r²SCAN gives Zr₄CN₃ [Pm3̄m] a formation energy of -1.7 eV per atom.
r²SCAN predicts that Mg3TiO4 [Pm-3m] has a formation energy of -2.7 eV per atom.
r2SCAN+rVV10 gives Ag₂GeTe₃ [Cmc2₁] a formation energy of 0.0 eV per atom.
r2SCANh predicts that Ba₂AgBiTi₄O₁₂ [Amm2] has a formation energy of -2.9 eV per atom.
r²SCAN gives TiOs3B8 [P63/mmc] a formation energy of -0.4 eV per atom.
r²SCAN gives TlInSe₂ [Fd3̄m] a formation energy of -0.6 eV per atom.
r²SCAN gives LiPd₂Ga [I4/mmm] a formation energy of -0.7 eV per atom.
r²SCAN gives ScWC₂ [P6₃/mmc] a formation energy of -0.5 eV per atom.
r²SCAN gives MoGaAl4 [P6322] a formation energy of -0.2 eV per atom.
PBEsol gives Ru6Ag6ZnAlGe2Si2 [P4mm] a formation energy of -0.3 eV per atom.
r²SCAN predicts that K₂SnNb₃O₉ [P3m1] has a formation energy of -2.6 eV per atom.
rev-vdW-DF2 predicts that Ca₅BiO₅ [P4/mmm] has a formation energy of -2.8 eV per atom.
r2SCAN+rVV10 gives CaZn3Sb8O16 [P2] a formation energy of -1.6 eV per atom.
r²SCAN gives RuCu₇ [Fm3̄m] a formation energy of 0.1 eV per atom.
r²SCAN gives Cd₂TaN₃ [Cmc2₁] a formation energy of -0.4 eV per atom.
r²SCAN gives TlBi [Pm-3m] a formation energy of 0.1 eV per atom.
optB86b-vdW predicts that Ge₂Te₃ [P3̄m1] has a formation energy of 0.0 eV per atom.
r²SCAN predicts that Ca2ScTaO6 [P-1] has a formation energy of -3.5 eV per atom.
r²SCAN gives KSc(CN₂)₂ [Pbcn] a formation energy of -0.8 eV per atom.
r²SCAN predicts that YMgO₂F [R3m] has a formation energy of -3.6 eV per atom.
r²SCAN predicts that LiScTi₂O₆ [R3] has a formation energy of -3.3 eV per atom.
HSE06 gives Ca₃Al₂TiSi₃O₁₃F₂ [P1̄] a formation energy of -3.2 eV per atom.
PBEsol predicts that Li₃TaO₄ [C2/m] has a formation energy of -2.5 eV per atom.
r²SCAN predicts that Pb₂In₂S₅ [C2/m] has a formation energy of -0.7 eV per atom.
r²SCAN gives KBa₄Bi₃O [I4/mcm] a formation energy of -1.5 eV per atom.
r2SCAN+rVV10 predicts that Al₅Sb₄P [R3m] has a formation energy of -0.3 eV per atom.
r²SCAN gives TiVC2 [R-3m] a formation energy of -0.8 eV per atom.
r²SCAN gives RbAsOF2 [P212121] a formation energy of -2.2 eV per atom.
r2SCAN+rVV10 predicts that Pd₆TeS₈ [Fm3̄m] has a formation energy of -0.3 eV per atom.
r2SCAN+rVV10 gives Bi₉Sb₄As₃ [R3̄m] a formation energy of 0.1 eV per atom.
r²SCAN predicts that Ti4C3 [Cmmm] has a formation energy of -0.9 eV per atom.
r²SCAN predicts that Pd₃S₂ [R32] has a formation energy of -0.3 eV per atom.